HSE06 predicts that the (101) surface of YNi2Cu4 (I4/mmm) (7.6 Å film) has an electron work function of 4.42 eV.
LDA predicts that the (101) face of AlIr4 (I4/m, tetragonal) (9.7 Å film) has an electron work function of 5.23 eV.
HSE06 gives the (10-10) face of AgBa2 (P-3m1, trigonal) (12.3 Å film) an electron work function of 2.29 eV.
PBEsol predicts that a (100) film of Mn4GaAl (about 8 Å thick ({110} on the underlying tetragonal axes)) (remark: doubtful) has an electron work function of 4.86 eV.